Computed values

CuTiO2(SeO3) [P-1] by r2SCAN+rVV10 => density 4.45 g/cm³, atomisation energy per atom 4.96 eV per atom
V₄MgO₁₀ [P1̄] by r2SCAN+DMFT at 600 K, paramagnetic => highest DMFT-calculated instantaneous local moment along the quantization axis 1.54 μ_B, largest long-lived local moment along one axis in paramagnetic DMFT 0.96 μ_B